{"formula": "α-cristobalite SiO2(101) with 4.9 single silanols per nm²", "case": "reaction O-SiH2(OH)* + H2O → O-SiH(OH)2* + H2 (co-reactant's ligand exchange; following O-H* + SiH2(NEt2)2 → O-SiH2(NEt2)* + HNEt2 and then O-SiH2(NEt2)* + H2O → O-SiH2(OH)* + HNEt2; the grafted Si is bonded to one O of the surface), 1.63 nm² cell", "xc": "RPBE//r²SCAN+rVV10", "remark": "r2SCAN+rVV10 missed its lab check on barriers; a higher saddle may lie on the way", "activation energy Ea measured from the adsorbed state [eV]": 1.70, "transition state energy ETS referenced to the non-interacting reactants [eV]": 1.29, "E(TS) − E(adsorbed products) [eV]": 2.12}
{"formula": "H-Ge(100) surface (2×1, 1 H on each dimer atom)", "case": "etch step (*Ge)2(*GeH)Ge(OH) + HF(g) → (*Ge)2GeF(OH) + *GeH2 (HF breaking the Ge-Ge dimer bond), lateral cell size: 1.28 nm²", "xc": "HSE06-D3(BJ)//r²SCAN+rVV10", "remark": "r2SCAN+rVV10 missed its lab check on barriers", "Ea (from the adsorbed state) [eV]": 1.60, "transition state energy ETS referenced to the free reactants [eV]": 1.00, "reverse barrier height [eV]": 1.50}